Crystal; Symmetry; Functional; Energy of formation [eV/atom]
yttrium iridium silicide (YIrSi3); I4mm; r2SCAN; -0.8
Y6As3PS2; C2/m; r2SCAN; -2.0
Ga2TeSeS; Cc; r2SCAN+rVV10; -0.6
barium thulium gold telluride (BaTmAuTe3); Cmcm; r2SCAN+rVV10; -1.4